{"compound": "intermetallic Zr8Ir5RhNi2", "space_group": "Cm, monoclinic", "method": "PET-OMat-S (machine-learned potential)", "E_f [eV/atom]": -0.79}
{"compound": "BaLaFe4O7 (barium lanthanum iron oxide)", "space_group": "I-4, tetragonal", "method": "DFT-PBEsol", "E_f [eV/atom]": -1.80}
{"compound": "Mg2ZrNi4Ge (magnesium zirconium nickel germanide)", "space_group": "P4/mmm, tetragonal", "method": "MACE-MPA-0 (machine-learned potential)", "E_f [eV/atom]": -0.28}
{"compound": "Hf2TaZrS8 (hafnium tantalum zirconium sulfide)", "space_group": "P3m1, trigonal", "method": "DFT-r2SCAN", "remark": "doubtful: it includes the strain energy of another functional's geometry", "E_f [eV/atom]": -1.64}
{"compound": "HfTa2SiC4", "space_group": "P3m1", "method": "DFT (LDA)", "remark": "doubtful: it includes the strain energy of another functional's geometry", "E_f [eV/atom]": 0.00}
{"compound": "WMn3Te8", "space_group": "R-3m", "method": "optB88-vdW", "remark": "doubtful: it includes the strain energy of another functional's geometry", "E_f [eV/atom]": -0.03}
{"compound": "MgCrCo2B4 (magnesium chromium cobalt boride)", "space_group": "Pmmm, orthorhombic", "method": "DFT-PBEsol", "E_f [eV/atom]": -0.37}
{"compound": "intermetallic V3Pd2Pt", "space_group": "P4/mmm, tetragonal", "method": "MACE-MPA-0 (machine-learned potential)", "E_f [eV/atom]": -0.31}